Simulation summary

Ta4IrCo(101) surface (space group P4/mcc), 9.8 Å film
functional: HSE06
calculated band-gap energy: 0.00 eV